{"formula": "MnIrO4", "sg": "I41md, No. 109", "case": "temperature: 300, mass of: Ir, mass: 54.9", "xc": "Boltzmann equation in r2SCAN, with Ir's mass set to 54.9", "remark": "without scattering by spins", "b-direction κph at 300 K from the Peierls–Boltzmann equation at the r²SCAN level, with one element assigned a different atomic mass [W m-1 K-1]": 44.93, "r²SCAN Boltzmann transport lattice thermal conductivity κ_lat along c at 300 K with an artificial mass for one element [W m-1 K-1]": 65.45}
{"formula": "Sc6IrO12", "sg": "R-3", "case": "temperature: 300, mass of: Ir, mass: 45.0", "xc": "Boltzmann equation in r2SCAN, with Ir's mass set to 45", "remark": "without scattering by spins", "b-direction κph at 300 K from the Peierls–Boltzmann equation at the r²SCAN level, with one element assigned a different atomic mass [W m-1 K-1]": 5.95, "r²SCAN Boltzmann transport lattice thermal conductivity κ_lat along c at 300 K with an artificial mass for one element [W m-1 K-1]": 8.20}
{"formula": "YMoN2", "sg": "Pnma, No. 62", "case": "temperature: 300, mass of: Mo, mass: 183.8", "xc": "Boltzmann equation in r2SCAN, with Mo's mass set to 183.8", "remark": "without scattering by electrons; metallic, and in good metals electrons carry most of the heat; the lattice part leaves out scattering by electrons, so may be too high", "b-direction κph at 300 K from the Peierls–Boltzmann equation at the r²SCAN level, with one element assigned a different atomic mass [W m-1 K-1]": 29.11, "r²SCAN Boltzmann transport lattice thermal conductivity κ_lat along c at 300 K with an artificial mass for one element [W m-1 K-1]": 13.87}
{"formula": "La3GaTe2", "sg": "C2/m", "case": "temperature: 300, mass of: Te, mass: 50.0", "xc": "Boltzmann equation in r2SCAN, with Te's mass set to 50", "remark": "without scattering by electrons; metallic, and in good metals electrons carry most of the heat; the lattice part leaves out scattering by electrons, so may be too high", "b-direction κph at 300 K from the Peierls–Boltzmann equation at the r²SCAN level, with one element assigned a different atomic mass [W m-1 K-1]": 7.51, "r²SCAN Boltzmann transport lattice thermal conductivity κ_lat along c at 300 K with an artificial mass for one element [W m-1 K-1]": 8.08}
{"formula": "NaGd4S5", "sg": "Immm, No. 71", "case": "temperature: 300, mass of: S, mass: 128.0", "xc": "Boltzmann equation in r2SCAN, with S's mass set to 128", "remark": "without scattering by electrons or spins; metallic, and in good metals electrons carry most of the heat; the lattice part leaves out scattering by electrons, so may be too high", "b-direction κph at 300 K from the Peierls–Boltzmann equation at the r²SCAN level, with one element assigned a different atomic mass [W m-1 K-1]": 15.27, "r²SCAN Boltzmann transport lattice thermal conductivity κ_lat along c at 300 K with an artificial mass for one element [W m-1 K-1]": 6.61}
{"formula": "Pr3GaSe2", "sg": "Immm", "case": "temperature: 300, mass of: Ga, mass: 204.0", "xc": "Boltzmann equation in r2SCAN, with Ga's mass set to 204", "remark": "without scattering by electrons; metallic, and in good metals electrons carry most of the heat; the lattice part leaves out scattering by electrons, so may be too high", "b-direction κph at 300 K from the Peierls–Boltzmann equation at the r²SCAN level, with one element assigned a different atomic mass [W m-1 K-1]": 14.21, "r²SCAN Boltzmann transport lattice thermal conductivity κ_lat along c at 300 K with an artificial mass for one element [W m-1 K-1]": 7.71}
{"formula": "Hf4PdC3", "sg": "P63/mmc, No. 194", "case": "temperature: 300, grain: 20, mass of: Pd, mass: 4.0", "xc": "Boltzmann equation in r2SCAN+rVV10, with Pd's mass set to 4", "remark": "without scattering by electrons; metallic, and in good metals electrons carry most of the heat; the lattice part leaves out scattering by electrons, so may be too high", "b-direction κph at 300 K from the Peierls–Boltzmann equation at the r²SCAN level, with one element assigned a different atomic mass [W m-1 K-1]": 30.78, "r²SCAN Boltzmann transport lattice thermal conductivity κ_lat along c at 300 K with an artificial mass for one element [W m-1 K-1]": 8.80, "average lattice thermal conductivity at 300 K for a grain size of 20 nm (BTE, r2SCAN, atomic mass of one element modified) [W m-1 K-1]": 5.98}
{"formula": "CaFeOSe", "sg": "Pnma", "case": "temperature: 300, mass of: O, mass: 64.0", "xc": "Boltzmann equation in r2SCAN, with O's mass set to 64", "remark": "without scattering by spins", "b-direction κph at 300 K from the Peierls–Boltzmann equation at the r²SCAN level, with one element assigned a different atomic mass [W m-1 K-1]": 4.88, "r²SCAN Boltzmann transport lattice thermal conductivity κ_lat along c at 300 K with an artificial mass for one element [W m-1 K-1]": 3.56}
{"formula": "Ba3Cr2S6", "sg": "R-3c, No. 167", "case": "temperature: 300, mass of: S, mass: 79.0", "xc": "Boltzmann equation in r2SCAN, with S's mass set to 79", "remark": "without scattering by spins", "b-direction κph at 300 K from the Peierls–Boltzmann equation at the r²SCAN level, with one element assigned a different atomic mass [W m-1 K-1]": 1.43, "r²SCAN Boltzmann transport lattice thermal conductivity κ_lat along c at 300 K with an artificial mass for one element [W m-1 K-1]": 1.95}
{"formula": "Sc6NpO12", "sg": "R-3", "case": "temperature: 300, grain: 50, mass of: Sc, mass: 164.9", "xc": "Boltzmann equation in r2SCAN, with Sc's mass set to 164.9", "remark": "without scattering by spins", "b-direction κph at 300 K from the Peierls–Boltzmann equation at the r²SCAN level, with one element assigned a different atomic mass [W m-1 K-1]": 4.70, "r²SCAN Boltzmann transport lattice thermal conductivity κ_lat along c at 300 K with an artificial mass for one element [W m-1 K-1]": 6.27, "average lattice thermal conductivity at 300 K for a grain size of 50 nm (BTE, r2SCAN, atomic mass of one element modified) [W m-1 K-1]": 2.80}
{"formula": "Y5AuTe4", "sg": "I4/m, No. 87", "case": "temperature: 300, mass of: Au, mass: 127.6", "xc": "Boltzmann equation in r2SCAN, with Au's mass set to 127.6", "remark": "without scattering by electrons; metallic, and in good metals electrons carry most of the heat; the lattice part leaves out scattering by electrons, so may be too high", "b-direction κph at 300 K from the Peierls–Boltzmann equation at the r²SCAN level, with one element assigned a different atomic mass [W m-1 K-1]": 7.27, "r²SCAN Boltzmann transport lattice thermal conductivity κ_lat along c at 300 K with an artificial mass for one element [W m-1 K-1]": 12.60}